Calculated properties

| Crystal | System | Theory | Remark | Result |
|---|---|---|---|---|
| clean (110) surface of GaAs | neutral C atom on As's site, 1.35 nm² simulation cell | rev-vdW-DF2//r2SCAN+rVV10 | r2SCAN+rVV10 missed its lab check | segregation energy from the sixth atomic layer to the top atomic layer (negative if favourable) 0.53 eV; segregation energy from the sixth atomic layer to the second atomic layer (negative if favourable) -0.07 eV; segregation energy from the sixth atomic layer to the third atomic layer (negative if favourable) 0.13 eV; segregation energy from the sixth atomic layer to the fourth atomic layer (negative if favourable) -0.03 eV |
| clean (2×4)-reconstructed (001) surface of InP with mixed dimers | neutral Ga atom on In's site, 2.77 nm² simulation cell | RPBE//r2SCAN+rVV10 | r2SCAN+rVV10 missed its lab check | segregation energy from the sixth atomic layer to the top atomic layer (negative if favourable) 0.30 eV; segregation energy from the sixth atomic layer to the second atomic layer (a fourfold site next to one cation) (negative if favourable) 0.11 eV; segregation energy from the sixth atomic layer to the second atomic layer (a fourfold site next to two cations) (negative if favourable) 0.18 eV; segregation energy from the sixth atomic layer to the second atomic layer (a threefold site next to one cation) (negative if favourable) 0.13 eV; segregation energy from the sixth atomic layer to the fourth atomic layer (negative if favourable) -0.05 eV |